NdOs4P12 skutterudite: calculated and measured properties

Lattice constant a: lab: 8.064 Å (filled skutterudite) | calculated: GGA-PBEsol 8.048 Å